Within LDA, a neutral missing bismuth atom (v_Bi) (site 2 of 2) in Bi2Sb2SeTe5 (Cm) (30-atom simulation cell, with respect to the elemental phases) (remark: doubtful: it includes the strain energy of another functional's geometry) is found to have a formation enthalpy of 2.43 eV.

A neutral selenium antisite on the sulfur site (Se_S) (site 1 of 3) in Ga4SeS3 (P3m1) (32-atom simulation cell, with respect to the elemental phases) was studied in PBE+D3(BJ) (remark: doubtful), where its formation enthalpy equals 0.35 eV.

A neutral missing magnesium atom (v_Mg) in MgCuO2 (I4_1/amd) (32-atom simulation cell, with respect to the elemental phases) was studied in PBE (remark: doubtful: it includes the strain energy of another functional's geometry), where its formation enthalpy equals 5.52 eV.

Within PBEsol, a neutral antimony antisite on the phosphorus site (Sb_P) in In3P2Sb (I-4m2) (30-atom simulation cell, with respect to the elemental phases) is found to have a formation enthalpy of 0.31 eV.

Within r2SCAN, a neutral missing arsenic atom (v_As) in Al3PAs2 (I-4m2) (54-atom simulation cell, with respect to the elemental phases) (remark: doubtful: it includes the strain energy of another functional's geometry) is found to have a formation enthalpy of 4.55 eV.

Within LDA, a neutral indium antisite on the scandium site (In_Sc) (site 1 of 2) in Sc2InAlO6 (R3) (40-atom simulation cell, with respect to the elemental phases) (remark: doubtful: it includes the strain energy of another functional's geometry) is found to have a formation enthalpy of 5.30 eV.

A neutral hydrogen interstitial (H_i) in IrO2 (P4_2/mnm) (24-atom supercell, O-rich conditions) was studied in MACE-MPA-0 (machine-learned potential), where its formation enthalpy equals -0.22 eV.

Within SevenNet-l3i5 (machine-learned potential), a neutral missing silicon atom (v_Si) in LaRu2Si2 (I4/mmm) (25-atom simulation cell, with respect to the elemental phases) is found to have a formation enthalpy of 3.80 eV.

Within PET-OMat-S (machine-learned potential), a neutral missing magnesium atom (v_Mg) in MgZnO2 (P3m1) (in-plane strain: +2% biaxial, plane: (0001), cell size: 36 atoms, μi = μi(pure element)) is found to have a formation enthalpy of 8.10 eV.

A neutral Al vacancy in Al4As3P (P-43m) (32-atom cell, from the pure elements) was studied in TPSS (remark: doubtful: it includes the strain energy of another functional's geometry), where its formation enthalpy equals 4.36 eV.

A neutral Se vacancy (site 2 of 7) in Hf3Zr2S3Se7 (P3m1) (45-atom cell, from the pure elements) was studied in rVV10, where its formation enthalpy equals 3.03 eV.

Within PBE, a neutral missing oxygen atom (v_O) (site 3 of 3) in O-form P2O5 (42-atom supercell, P-rich conditions) is found to have a formation enthalpy of 1.41 eV.

A neutral missing nitrogen atom (v_N) (site 6 of 8) in SnGeSi4N8 (Pm) (28-atom simulation cell, with respect to the elemental phases) was studied in PBEsol (remark: doubtful: it includes the strain energy of another functional's geometry), where its formation enthalpy equals 5.16 eV.

A neutral Si interstitial in GeSi4 (R3m) (40-atom cell, Si-rich) was studied in PET-OMat-S (machine-learned potential), where its formation enthalpy equals 3.53 eV.

Within MACE-MPA-0 (machine-learned potential), a neutral missing oxygen atom (v_O) (next to 2 Ge and 1 Sn) in SnGeO4 (Pmn2_1) (24-atom simulation cell, with respect to the elemental phases) is found to have a formation enthalpy of 4.29 eV.

A neutral missing oxygen atom (v_O) (site 6 of 6) in Hf3ZrO8 (Amm2) (24-atom simulation cell, with respect to the elemental phases) was studied in PBEsol (remark: doubtful: it includes the strain energy of another functional's geometry), where its formation enthalpy equals 6.49 eV.

Within PBE, a neutral missing tin atom (v_Sn) in SnSi7 (R3) (32-atom supercell, Si-rich conditions) (remark: doubtful: it includes the strain energy of another functional's geometry) is found to have a formation enthalpy of 2.77 eV.

Within r2SCAN, the neutral germanium self-interstitial (Ge_i) in MgGeN2 (R3m) (28-atom simulation cell, with respect to the elemental phases) is found to have a formation enthalpy of 4.27 eV.

The neutral yttrium self-interstitial (Y_i) in YScN2 (C2/m) (32-atom simulation cell, with respect to the elemental phases) was studied in PBE, where its formation enthalpy equals 6.10 eV.

A neutral Cl vacancy in KO3Cl phase II (R3m) (45-atom cell, from the pure elements) was studied in SevenNet-0+D3(BJ) (machine-learned potential), where its formation enthalpy equals 1.70 eV.

Within MACE-MPA-0+D3(BJ) (machine-learned potential), a neutral sulfur antisite on the selenium site (S_Se) in Mo2S3Se (P-3m1) (36-atom simulation cell, with respect to the elemental phases) is found to have a formation enthalpy of -0.55 eV.

A neutral silicon antisite on the germanium site (Si_Ge) (next to 2 Ge and 2 Si) in Ge2Si (F222) (-1% biaxial strain in the (110) plane (cubic {100}), 30-atom supercell, Si-rich conditions) was studied in PET-OMAD-S (machine-learned potential), where its formation enthalpy equals 0.01 eV.

Within rev-vdW-DF2, a neutral C interstitial in MoSiC2 (P3m1) (32-atom cell, from the pure elements) (remark: doubtful: it includes the strain energy of another functional's geometry) is found to have a formation enthalpy of 1.95 eV.

A neutral F vacancy (next to 4 Ba) in BaSnF4 (P4/nmm) (24-atom cell, from the pure elements) was studied in r2SCAN+D3(BJ), where its formation enthalpy equals 6.65 eV.

Within PBE, a neutral missing tungsten atom (v_W) (site 1 of 2) in W3MoSi8 (P2/m) (24-atom simulation cell, with respect to the elemental phases) (remark: doubtful: it includes the strain energy of another functional's geometry) is found to have a formation enthalpy of 3.14 eV.

Within PET-OMat-S (machine-learned potential), a neutral missing silicon atom (Va_Si) (site 2 of 2) in V6Ni16Si7 (Fm-3m) (29-atom simulation cell, with respect to the elemental phases) is found to have a formation enthalpy of 2.70 eV.

Within rVV10, a neutral Se-on-S antisite (site 2 of 3) in Sn2PtS3Se3 (Cm) (36-atom cell, from the pure elements) (remark: doubtful: it relaxed to a cell whose proportions differ from the given one's by over 8%) is found to have a formation enthalpy of 0.30 eV.

Within WC, a neutral missing tin atom (v_Sn) in YAuSn (P6_3mc) (36-atom simulation cell, with respect to the elemental phases) (remark: doubtful: it includes the strain energy of another functional's geometry) is found to have a formation enthalpy of 3.19 eV.

A neutral missing gallium atom (v_Ga) (site 3 of 3) in AlGa3O6 (Cm) (30-atom simulation cell, with respect to the elemental phases) was studied in PBEsol, where its formation enthalpy equals 9.54 eV.

Within PET-OMAD-S (machine-learned potential), a neutral carbon interstitial (C_i) in A15 Nb3Ir (32-atom supercell, Nb-rich conditions) is found to have a formation enthalpy of 1.62 eV.

A neutral Si vacancy (site 4 of 4) in HfTiIr2Si4 (Pm) (32-atom cell, from the pure elements) was studied in r2SCAN, where its formation enthalpy equals 0.02 eV.

A neutral Ti vacancy in TiS3 (P21/m) (32-atom cell, Ti-rich) was studied in r2SCAN+rVV10 (remark: doubtful: it includes the strain energy of another functional's geometry), where its formation enthalpy equals 7.45 eV.